[r²SCAN] K2Zr2O5 [Pnna]: ion-clamped dielectric constant (r²SCAN) = 3.60
[r²SCAN] AlGaCl4 [#14]: ion-clamped dielectric constant (r²SCAN) = 2.77
[r²SCAN] Sn3WO6 [R-3]: ion-clamped dielectric constant (r²SCAN) = 9.63
[r²SCAN] K2Sn2O3 [I213]: ion-clamped dielectric constant (r²SCAN) = 4.73